## AlGa2Pt2 in No. 164
r²SCAN-L results
density of states within about 0.4 eV of the Fermi energy: 0.200 states/eV per atom

## Ti5Nb5Mo2 in C2/m, neutral Ti vacancy (next to 3 Mo, 8 Nb and 3 Ti), 36-atom cell
HISS results
density of states within about 0.4 eV of the Fermi energy: 0.926 states/eV per atom

## In3PSb2 in No. 164, point defect Si_P, 1-in-4 replacement
HISS results
density of states within about 0.4 eV of the Fermi energy: 0.393 states/eV per atom

## Al3PdRh2Hf3 in No. 157
DFT-PBEsol results
density of states within about 0.4 eV of the Fermi energy: 0.480 states/eV per atom

## Pt2YMg4 in No. 136
vdW-DF results
density of states within about 0.4 eV of the Fermi energy: 0.520 states/eV per atom

## In3Cu8Hf in No. 8
DFT-PBEsol results
density of states within about 0.4 eV of the Fermi energy: 0.278 states/eV per atom

## AlB2-type ZrB2 in P6/mmm, La substituting for Zr, 1 in 8
DFT-r2SCAN results
density of states within about 0.4 eV of the Fermi energy: 0.120 states/eV per atom

## Al2Ti8C3N3 in No. 164, point defect O_N (site 2 of 2), dopant: O, 16.7%
DFT-r2SCAN results
density of states within about 0.4 eV of the Fermi energy: 0.359 states/eV per atom

## Zn3PtLa4 in No. 123, neutral point defect La_Zn (14-fold site), 32-atom simulation cell
SG4 results
density of states within about 0.4 eV of the Fermi energy: 0.927 states/eV per atom

## Sn3CuAg11Sb in No. 25
r²SCAN+SOC results
density of states within about 0.4 eV of the Fermi energy: 0.256 states/eV per atom

## Sc5Ge3 in P63/mcm, Hf substituting for Sc (8-fold site), 1 in 20
HSE12s results
density of states within about 0.4 eV of the Fermi energy: 0.465 states/eV per atom

## Mn2TaHf in No. 123
DFT-PBEsol results
density of states within about 0.4 eV of the Fermi energy: 0.850 states/eV per atom
spin polarization around the Fermi energy: -10.24 %
largest single-site spin moment (m_max): 0.170 Bohr magnetons

## Hf3RhCo2 in P4/mmm, Al substituting for Co, 1 in 8
DFT-r2SCAN results
density of states within about 0.4 eV of the Fermi energy: 0.626 states/eV per atom
spin polarization around the Fermi energy: 25.68 %

## MgV4GaC2 in P-6m2
r²SCAN+SOC results
density of states within about 0.4 eV of the Fermi energy: 0.597 states/eV per atom

## Mo4HfSc in No. 216, neutral point defect Mo_Hf, 24-atom simulation cell
DFT-r2SCAN results
density of states within about 0.4 eV of the Fermi energy: 0.659 states/eV per atom

## Ru2Si in Pnma, Ni substituting for Si, 1 in 8
DFT-PBEsol results
density of states within about 0.4 eV of the Fermi energy: 0.882 states/eV per atom

## FeRhSe2 in P-4m2
r²SCAN+D3(BJ) results
density of states within about 0.4 eV of the Fermi energy: 0.516 states/eV per atom
polycrystalline shear modulus in the Voigt-Reuss-Hill approximation: 29.40 GPa
VRH Young's modulus: 73.57 GPa
single-crystal elastic constant C11: 141.0 GPa
single-crystal elastic constant C12: 74.39 GPa
single-crystal elastic constant C13: 21.46 GPa

## Hf5ScN6 in No. 12
HISS results
density of states within about 0.4 eV of the Fermi energy: 0.247 states/eV per atom

## Ga8Cu3Pd2 in No. 65
DFT-r2SCAN results
density of states within about 0.4 eV of the Fermi energy: 0.298 states/eV per atom

## ordered AuCu2Mg0.5Zn0.5 in No. 21
DFT-HSE06 results
density of states within about 0.4 eV of the Fermi energy: 0.235 states/eV per atom
mixing energy relative to AuCu2Zn and AuCu2Mg in the I-4m2 structure: 3.140 meV atom⁻¹

## AlPd2Y in No. 194, neutral point defect Y_Pd, 32-atom simulation cell
rMS-RPBEl results
density of states within about 0.4 eV of the Fermi energy: 0.546 states/eV per atom

## SrSi6 in No. 63, point defect Ni_Si (site 2 of 3), 1-in-36 replacement
DFT-PBEsol results
density of states within about 0.4 eV of the Fermi energy: 0.286 states/eV per atom

## WC-type ruthenium monoboride, point defect Ag_Ru, 1-in-18 replacement
AM05 results
density of states within about 0.4 eV of the Fermi energy: 0.356 states/eV per atom

## Y8GeP3S4 in R-3m
DFT-r2SCAN results
remark: doubtful
density of states within about 0.4 eV of the Fermi energy: 0.253 states/eV per atom

## Rh3MoTi4 in No. 123
DFT-PBEsol results
density of states within about 0.4 eV of the Fermi energy: 0.916 states/eV per atom

## Cd5ZnBa5 in No. 38
DFT-HSE06 results
density of states within about 0.4 eV of the Fermi energy: 0.776 states/eV per atom

## Ga2InRuSc4 in No. 166, neutral point defect In_Sc (8-fold site), 32-atom simulation cell
DFT-PBEsol results
density of states within about 0.4 eV of the Fermi energy: 0.497 states/eV per atom

## Mo4TaTi in No. 65, neutral point defect Ta_Ti, 36-atom simulation cell
DFT-HSE06 results
density of states within about 0.4 eV of the Fermi energy: 0.487 states/eV per atom

## Hf2Ge in I4/mcm, As substituting for Ge, 1 in 8
r²SCAN+rVV10 results
density of states within about 0.4 eV of the Fermi energy: 0.372 states/eV per atom

## ordered ScHf0.5Zr2Ti0.5 in No. 123, neutral point defect He_i, 32-atom simulation cell
DFT-PBEsol results
density of states within about 0.4 eV of the Fermi energy: 1.347 states/eV per atom

## TaRu2Pt in P4/mmm
N12 results
density of states within about 0.4 eV of the Fermi energy: 0.804 states/eV per atom

## GaCo2Y2 in No. 127, neutral point defect Ga_Co, 30-atom simulation cell
HSEsol results
density of states within about 0.4 eV of the Fermi energy: 0.491 states/eV per atom
spin polarization around the Fermi energy: -11.50 %
cell spin magnetic moment: 10.8 Bohr magnetons
largest single-site spin moment (m_max): 1.713 Bohr magnetons